C2 Si1 W1 [P3m1] was studied in DFT (PBEsol), where its elastic constant C13 equals 130.5 GPa, its elastic constant C33 equals 496.3 GPa and its elastic constant C44 equals 71.96 GPa.

Within DFT-LDA, Ge1 Nb1 O8 Sc1 Si1 [I-4m2] is found to have an elastic constant C13 of 152.1 GPa, an elastic constant C33 of 471.6 GPa, an elastic constant C44 of 96.13 GPa, a highest zone-centre vibration of the computed cell of 1019 cm⁻¹, a Poisson's ratio (Hill average) of 0.316 and a longitudinal speed of sound in a polycrystal of 8.610 km/s.

Within DFT (PBEsol), S8 Sn3 Zr1 [R-3m] is found to have an elastic constant C13 of 18.31 GPa, an elastic constant C33 of 77.58 GPa, an elastic constant C44 of 21.34 GPa and a Poisson's ratio (Hill average) of 0.242.

Hf1 N2 Nb1 [P-6m2] was studied in DFT (PBE), where its elastic constant C13 equals 145.6 GPa, its elastic constant C33 equals 577.1 GPa, its elastic constant C44 equals 132.8 GPa, its Poisson's ratio (Hill average) equals 0.260, its longitudinal speed of sound in a polycrystal equals 6.735 km/s and its transverse speed of sound in a polycrystal equals 3.837 km/s.

platinum dibismuthide [I4/mmm] was studied in DFT (PBE), where its elastic constant C13 equals 35.66 GPa, its elastic constant C33 equals 59.51 GPa, its elastic constant C44 equals 13.09 GPa, its Poisson's ratio (Hill average) equals 0.378, its longitudinal speed of sound in a polycrystal equals 2.321 km/s and its transverse speed of sound in a polycrystal equals 1.028 km/s.

S1 Se1 Sn1 Zn1 [R3m] was studied in rev-vdW-DF2, where its elastic constant C13 equals 11.49 GPa, its elastic constant C33 equals 28.51 GPa, its elastic constant C44 equals 4.45 GPa and its Poisson's ratio (Hill average) equals 0.306.

Ga2CS [R3m] was studied in DFT (PBE), where its elastic constant C13 equals 31.81 GPa, its elastic constant C33 equals 118.5 GPa and its elastic constant C44 equals 33.50 GPa.

Within DFT (PBE), Cs1 I2 In1 [P-3m1] is found to have an elastic constant C13 of 8.36 GPa, an elastic constant C33 of 17.70 GPa, an elastic constant C44 of 7.15 GPa, a Poisson's ratio (Hill average) of 0.322, a longitudinal speed of sound in a polycrystal of 2.030 km/s and a transverse speed of sound in a polycrystal of 1.041 km/s.

Hf1 N2 W1 [P-6m2] was studied in DFT-LDA, where its elastic constant C13 equals 177.7 GPa, its elastic constant C33 equals 679.4 GPa, its elastic constant C44 equals 210.6 GPa, its Poisson's ratio (Hill average) equals 0.236, its longitudinal speed of sound in a polycrystal equals 6.404 km/s and its transverse speed of sound in a polycrystal equals 3.766 km/s.

Within DFT-LDA, Al1 Ga4 P5 [R3m] is found to have an elastic constant C13 of 44.10 GPa, an elastic constant C33 of 181.8 GPa and an elastic constant C44 of 47.52 GPa.

Within rVV10, GeBi2Te4 [R3m] is found to have an elastic constant C13 of 23.26 GPa, an elastic constant C33 of 42.56 GPa, an elastic constant C44 of 25.76 GPa and a Poisson's ratio (Hill average) of 0.254.

Pb4 S1 Se1 Te2 [R3m] was studied in DFT-LDA, where its elastic constant C13 equals 42.87 GPa, its elastic constant C33 equals 75.39 GPa, its elastic constant C44 equals 51.18 GPa and its Poisson's ratio (Hill average) equals 0.263.

In1 N4 Sc1 Y2 [R-3m] was studied in DFT (PBE), where its elastic constant C13 equals 83.96 GPa, its elastic constant C33 equals 324.6 GPa, its elastic constant C44 equals 85.29 GPa, its Poisson's ratio (Hill average) equals 0.251, its longitudinal speed of sound in a polycrystal equals 7.048 km/s and its transverse speed of sound in a polycrystal equals 4.065 km/s.

Al1 As1 Ga2 P2 [P3m1] was studied in DFT (PBE), where its elastic constant C13 equals 33.45 GPa, its elastic constant C33 equals 151.0 GPa and its elastic constant C44 equals 40.88 GPa.

Within DFT (PBEsol), As1 P1 Ta2 [P-6m2] is found to have an elastic constant C13 of 159.8 GPa, an elastic constant C33 of 414.4 GPa, an elastic constant C44 of 205.0 GPa, a Poisson's ratio (Hill average) of 0.241, a longitudinal speed of sound in a polycrystal of 5.550 km/s and a transverse speed of sound in a polycrystal of 3.240 km/s.

Within DFT-LDA, In1 O3 Sc1 [R-3] is found to have an elastic constant C13 of 128.7 GPa, an elastic constant C33 of 246.6 GPa, an elastic constant C44 of 77.05 GPa, a Poisson's ratio (Hill average) of 0.324, a longitudinal speed of sound in a polycrystal of 7.063 km/s and a transverse speed of sound in a polycrystal of 3.602 km/s.

Within DFT (PBEsol), magnesium metasilicate [R3c] is found to have an elastic constant C13 of 117.2 GPa, an elastic constant C33 of 382.7 GPa, an elastic constant C44 of 141.7 GPa, a Poisson's ratio (Hill average) of 0.236, a longitudinal speed of sound in a polycrystal of 10.45 km/s and a transverse speed of sound in a polycrystal of 6.142 km/s. In experiments on MgSiO3 (orthorhombic), the Poisson's ratio is 0.216 (single crystal, 298 K, Hill average from single-crystal elastic constants, Brillouin scattering). In experiments on MgSiO3 (perovskite, Pnma), the longitudinal speed of sound is 10.94 km/s (298 K) and the transverse speed of sound is 6.69 km/s (298 K).

Within r2SCAN meta-GGA, Nb1 Ru2 Ta1 [P4/mmm] is found to have an elastic constant C13 of 182.0 GPa, an elastic constant C33 of 350.2 GPa and an elastic constant C44 of 76.71 GPa.

Ga3Al2P4As [R3m] was studied in DFT (PBE), where its elastic constant C13 equals 35.49 GPa, its elastic constant C33 equals 156.4 GPa and its elastic constant C44 equals 41.75 GPa.

Al2 Ga2 In1 P5 [R3m] was studied in DFT (PBEsol), where its elastic constant C13 equals 42.73 GPa, its elastic constant C33 equals 163.0 GPa and its elastic constant C44 equals 39.10 GPa.

Within AM05, Cu2 In1 Sb1 [P-6m2] is found to have an elastic constant C13 of 53.52 GPa, an elastic constant C33 of 159.2 GPa, an elastic constant C44 of 49.05 GPa, a Poisson's ratio (Hill average) of 0.341, a longitudinal speed of sound in a polycrystal of 3.969 km/s and a transverse speed of sound in a polycrystal of 1.949 km/s.

Within DFT (PBEsol), Mg3Zn2O5 [R-3m] is found to have an elastic constant C13 of 91.34 GPa, an elastic constant C33 of 326.5 GPa and an elastic constant C44 of 80.73 GPa.

B1 Cu2 Ga1 Se4 [I-4] was studied in DFT-LDA, where its elastic constant C13 equals 74.54 GPa, its elastic constant C33 equals 127.7 GPa and its elastic constant C44 equals 54.12 GPa.

Within DFT-LDA, Ni2 Se1 Te1 [P4mm] is found to have an elastic constant C13 of 41.36 GPa, an elastic constant C33 of 93.47 GPa, an elastic constant C44 of 34.07 GPa and a Poisson's ratio (Hill average) of 0.282.

Within DFT-LDA, Sr2CaF6 [P-3m1] is found to have an elastic constant C13 of 66.63 GPa, an elastic constant C33 of 141.4 GPa and an elastic constant C44 of 43.56 GPa.

VNiF [R3m] was studied in DFT (PBE), where its elastic constant C13 equals 24.30 GPa, its elastic constant C33 equals 100.4 GPa, its elastic constant C44 equals 28.43 GPa, its Poisson's ratio (Hill average) equals 0.356, its longitudinal speed of sound in a polycrystal equals 4.341 km/s and its transverse speed of sound in a polycrystal equals 2.051 km/s.

Within DFT-LDA, Mo1 Se1 Te1 [P63mc] is found to have an elastic constant C13 of 15.10 GPa, an elastic constant C33 of 58.30 GPa, an elastic constant C44 of 24.57 GPa and a Poisson's ratio (Hill average) of 0.193.

Within DFT (PBE), C2 Si1 Sn1 [P3m1] is found to have an elastic constant C13 of 55.58 GPa, an elastic constant C33 of 396.8 GPa and an elastic constant C44 of 93.32 GPa.

Within DFT (PBE), LuCoMnSi2 [I-4m2] is found to have an elastic constant C13 of 112.7 GPa, an elastic constant C33 of 183.6 GPa, an elastic constant C44 of 85.25 GPa and a largest spin moment on one atom of 1.721 μB.

Co1 Ge2 Ir1 Mn2 [P-6m2] was studied in DFT (PBEsol), where its elastic constant C13 equals 76.72 GPa, its elastic constant C33 equals 270.1 GPa, its elastic constant C44 equals 29.18 GPa and its largest spin moment on one atom equals 2.637 μB.

Within DFT (PBEsol), In3 O6 Sc1 [R3] is found to have an elastic constant C13 of 117.0 GPa, an elastic constant C33 of 219.2 GPa and an elastic constant C44 of 65.68 GPa.

B1 Ga1 P2 [R3m] was studied in DFT (PBEsol), where its elastic constant C13 equals 50.01 GPa, its elastic constant C33 equals 281.4 GPa, its elastic constant C44 equals 73.85 GPa, its Poisson's ratio (Hill average) equals 0.208, its Vickers hardness (empirical estimate) equals 12.23 GPa and its longitudinal speed of sound in a polycrystal equals 7.616 km/s.